DFT results

K3Cu3Ta2S8 [C2/c] / r2SCAN+rVV10 / elastic constant (C46): 3.0 GPa
NaSrBeF5 [C2/c] / r2SCAN shifted to the HSE06 gap / refractive index at long wavelengths: 1.38 / electronic permittivity: 1.92 / refractive index at 589 nm: 1.39 / birefringence at long wavelengths: 0.025 / birefringence at 589 nm: 0.025 / Abbe number: 110
ScTiCu4Ga2 [P4/mmm] / r²SCAN / bulk modulus: 134 GPa
C16H13N3O [Pc] / r2SCAN+rVV10 / electron mass (along b): 2.0 m_e / electron mass (along c): 3.2 m_e / electron mass (normal to the bc plane): 15 m_e
NaAsS2 [P21/c] / r²SCAN / hydrostatic bulk modulus: 18.0 GPa
SrSn3 [R-3m], tin-119 Mössbauer spectra / r²SCAN / mean isomer shift against CaSnO3 or SnO2: 2.52 mm/s
Rh2FeIn [P4/mmm] / r²SCAN / nearest neighbours (Rh–Fe): 2.69 Å / nearest neighbours (Rh–In): 2.69 Å
zirconium titanate [I41md] / r²SCAN / energy above hull: 63 meV/atom / cohesive energy: 7.09 eV/atom / density: 4.84 g/cm³; vs measured: ZrTiO4 (orthorhombic, Pbcn): density 5.15 g/cm³ (theoretical density from unit cell)
YCu2Au4 [I4/mmm] / r²SCAN / resistivity times mean free path along worst axis: 13.9 ×10⁻¹⁶ Ω m²
Li2B6O9F2 [Cc] / r²SCAN / bulk modulus: 40 GPa
C17H12N2O [P-1] / HSE / theoretical least direct gap: 2.65 eV / theoretical band gap with spin-orbit coupling: 2.64 eV
Ca2PtAu3Ge4 [P-4m2] / r²SCAN / resistivity times mean free path along worst axis: 21.8 ×10⁻¹⁶ Ω m²
kesterite CZGSe / r²SCAN / mean Bader charge (Cu): 0.43 e / mean Bader charge (Zn): 0.81 e / mean Bader charge (Ge): 0.97 e / mean Bader charge (Se): -0.66 e
Y5TaN6 [C2/m] / HSE / theoretical band gap with spin-orbit coupling: 0.00 eV
Ag8TiS6 [Pna21] / r²SCAN / shear modulus: 8.6 GPa / Young's modulus: 24.3 GPa / Poisson ratio: 0.42 / density: 6.06 g/cm³ / hydrostatic bulk modulus: 51.4 GPa / universal anisotropy index: 0.45
SrCaMg [Pnma] / r²SCAN / volume: 39 Å³/atom
Pr2Sm3NpN6 [C2/m] / HSE (remark: 4f levels left out) / theoretical band gap: 0.0 eV
La3Ir2 [P-3m1] / r²SCAN / electrons per atom (filled shells, La 5d): 2.1 / band centre from the Fermi level (filled shells, La 5d): -2.46 eV / electrons per atom (filled shells, La 4f): 0.2 / band centre from the Fermi level (filled shells, La 4f): -2.33 eV / electrons per atom (filled shells, Ir 5d): 8.0 / band centre from the Fermi level (filled shells, Ir 5d): -2.59 eV
Pd4In3Ga [R3] / r²SCAN / field gradient Vzz (In): -8.46 ×10²¹ V/m² / field gradient's asymmetry (In): 0.28 / quadrupole coupling size (In): 158 MHz / highest NQR line (In): 26.2 MHz / field gradient Vzz (Ga): -7.63 ×10²¹ V/m² / field gradient's asymmetry (Ga): 0.00
K2IrOs3O12 [C2] / r²SCAN / volume: 14 Å³/atom
K2P3 [Fddd] / r2SCAN+rVV10 / volume: 28 Å³/atom
C7H6N6O6 [P-1] / r2SCAN+rVV10 / volume: 10 Å³/atom
Ti3Ni4As4 [Pm] / r²SCAN / shear modulus: 75.0 GPa / Young's modulus: 193 GPa / Poisson ratio: 0.29 / density: 7.07 g/cm³ / hydrostatic bulk modulus: 151 GPa / universal anisotropy index: 0.09
Sc2PdSi3 [Cm] / r²SCAN / unscreened plasma energy of free electrons: 3.12 eV / least unscreened plasma energy over polarisations: 2.52 eV / lowest plasmon: 16.97 eV / sunlight absorbed by an opaque piece: 41 % / daylight through a 10 nm film: 22 % / width of hyperbolic range: 0.00 eV